Computed values

Compound	Symmetry	Method	Result
Nb2Co2SiGe	P-4m2	r2SCAN meta-GGA	Voigt–Reuss–Hill shear modulus 113.8 GPa; Young's modulus (Voigt–Reuss–Hill average) 287.5 GPa; energy of mixing ΔE_mix (reference states: NbCoGe and NbCoSi, both in space group F-43m) 0.433 meV/atom; Poisson's ratio from the Hill-averaged bulk and shear moduli 0.264; speed of sound (longitudinal, polycrystalline) 6.865 km/s; vt (polycrystal) 3.890 km/s
Li2CdSiTe3Se	Cm	r2SCAN meta-GGA	Voigt–Reuss–Hill shear modulus 13.62 GPa; Young's modulus (Voigt–Reuss–Hill average) 35.70 GPa; energy of mixing ΔE_mix (reference states: Li2CdSiSe4 and Li2CdSiTe4, both in space group I-42m) 5.924 meV/atom; Poisson's ratio from the Hill-averaged bulk and shear moduli 0.311; speed of sound (longitudinal, polycrystalline) 3.340 km/s; vt (polycrystal) 1.750 km/s
In3Ag5	Amm2	PET-OMat-S (machine-learned potential)	Voigt–Reuss–Hill shear modulus 18.63 GPa; Young's modulus (Voigt–Reuss–Hill average) 50.89 GPa; max. Γ phonon freq. (computed cell) 146.9 1/cm; enthalpy of mixing ΔH_mix with respect to pure P63/mmc silver and P63/mmc indium -35.04 meV/atom; Poisson's ratio from the Hill-averaged bulk and shear moduli 0.366; speed of sound (longitudinal, polycrystalline) 3.088 km/s
La2SnPbO2	P4mm	SevenNet-0 (machine-learned potential)	Voigt–Reuss–Hill shear modulus 15.49 GPa; Young's modulus (Voigt–Reuss–Hill average) 42.26 GPa; energy of mixing ΔE_mix (reference states: LaSnO and LaPbO, both in space group P4/nmm) 11.10 meV/atom; Poisson's ratio from the Hill-averaged bulk and shear moduli 0.364; speed of sound (longitudinal, polycrystalline) 3.175 km/s; vt (polycrystal) 1.468 km/s
TiNi5	F-43m	SevenNet-l3i5 (machine-learned potential)	Voigt–Reuss–Hill shear modulus 75.18 GPa; Young's modulus (Voigt–Reuss–Hill average) 203.2 GPa; stiffness matrix element C11 307.9 GPa; stiffness matrix element C12 188.4 GPa; stiffness matrix element C44 87.70 GPa; max. Γ phonon freq. (computed cell) 406.1 1/cm
Ta2RuPdSn2	I-42d	MACE-MPA-0 (machine-learned potential)	Voigt–Reuss–Hill shear modulus 49.79 GPa; Young's modulus (Voigt–Reuss–Hill average) 136.6 GPa; stiffness matrix element C11 242.4 GPa; stiffness matrix element C12 146.5 GPa; stiffness matrix element C13 145.7 GPa; stiffness matrix element C33 242.6 GPa
Eu2Rh2Al8SiGe3	I4mm	MACE-MPA-0 (machine-learned potential)	Voigt–Reuss–Hill shear modulus 41.39 GPa; Young's modulus (Voigt–Reuss–Hill average) 105.3 GPa; max. Γ phonon freq. (computed cell) 365.4 1/cm; energy of mixing ΔE_mix (reference states: EuRhAl4Si2 and EuRhAl4Ge2, both in space group P4/mmm) 3.471 meV/atom; Poisson's ratio from the Hill-averaged bulk and shear moduli 0.272; speed of sound (longitudinal, polycrystalline) 4.945 km/s
Ga2Al2NP3	Cm	PET-OMAD-S+D3(BJ) (machine-learned potential)	Voigt–Reuss–Hill shear modulus 51.23 GPa; Young's modulus (Voigt–Reuss–Hill average) 131.8 GPa; Poisson's ratio from the Hill-averaged bulk and shear moduli 0.287; empirically predicted hardness HV 7.736 GPa; speed of sound (longitudinal, polycrystalline) 6.817 km/s; vt (polycrystal) 3.729 km/s
VCo3Se4	P-43m	PET-OMat-S (machine-learned potential)	Voigt–Reuss–Hill shear modulus 6.64 GPa; Young's modulus (Voigt–Reuss–Hill average) 18.68 GPa; stiffness matrix element C11 52.78 GPa; stiffness matrix element C12 23.82 GPa; stiffness matrix element C44 3.70 GPa; Poisson's ratio from the Hill-averaged bulk and shear moduli 0.407
HfV6Ge6	P6/mmm	GGA-PBEsol	Voigt–Reuss–Hill shear modulus 118.5 GPa; Young's modulus (Voigt–Reuss–Hill average) 288.9 GPa; stiffness matrix element C11 317.9 GPa; stiffness matrix element C12 93.22 GPa; stiffness matrix element C13 89.82 GPa; stiffness matrix element C33 362.4 GPa
Na2LiSc6Nb3N12	Fmm2	MACE-MPA-0 (machine-learned potential)	Voigt–Reuss–Hill shear modulus 109.2 GPa; Young's modulus (Voigt–Reuss–Hill average) 267.2 GPa; max. Γ phonon freq. (computed cell) 747.3 1/cm; energy of mixing ΔE_mix (reference states: LiSc2NbN4 and NaSc2NbN4, both in space group Fmm2) -1.894 meV/atom; Poisson's ratio from the Hill-averaged bulk and shear moduli 0.223; speed of sound (longitudinal, polycrystalline) 8.135 km/s
PbBiAsO5	P-1	MACE-MPA-0 (machine-learned potential)	Voigt–Reuss–Hill shear modulus 19.47 GPa; Young's modulus (Voigt–Reuss–Hill average) 47.84 GPa; max. Γ phonon freq. (computed cell) 780.0 1/cm; Poisson's ratio from the Hill-averaged bulk and shear moduli 0.228; speed of sound (longitudinal, polycrystalline) 2.841 km/s; vt (polycrystal) 1.686 km/s
HfTaMnAu9	I4/mmm	PET-OMat-S (machine-learned potential)	Voigt–Reuss–Hill shear modulus 12.20 GPa; Young's modulus (Voigt–Reuss–Hill average) 35.51 GPa; max. Γ phonon freq. (computed cell) 136.4 1/cm; energy of mixing ΔE_mix (reference states: Hf2MnAu9 and Ta2MnAu9, both in space group P4/mmm) -1.556 meV/atom; Poisson's ratio from the Hill-averaged bulk and shear moduli 0.456; speed of sound (longitudinal, polycrystalline) 3.000 km/s
FePt3Au2	C2/m	EAM (force field)	Voigt–Reuss–Hill shear modulus 50.44 GPa; Young's modulus (Voigt–Reuss–Hill average) 141.1 GPa; max. Γ phonon freq. (computed cell) 202.4 1/cm; energy of mixing ΔE_mix (reference states: FePt5 and FeAu5, both in space group C2/m) 174.7 meV/atom; Poisson's ratio from the Hill-averaged bulk and shear moduli 0.399; speed of sound (longitudinal, polycrystalline) 3.940 km/s
Tl2MnSnBr6	R-3	PET-OMat-S (machine-learned potential)	Voigt–Reuss–Hill shear modulus 6.32 GPa; Young's modulus (Voigt–Reuss–Hill average) 17.23 GPa; stiffness matrix element C11 32.82 GPa; stiffness matrix element C12 20.30 GPa; stiffness matrix element C13 15.59 GPa; stiffness matrix element C33 24.05 GPa
Sc5CuS8	F-43m	PET-MAD-S 1.6 (machine-learned potential)	Voigt–Reuss–Hill shear modulus 27.25 GPa; Young's modulus (Voigt–Reuss–Hill average) 72.92 GPa; stiffness matrix element C11 100.2 GPa; stiffness matrix element C12 62.23 GPa; stiffness matrix element C44 34.73 GPa; Poisson's ratio from the Hill-averaged bulk and shear moduli 0.338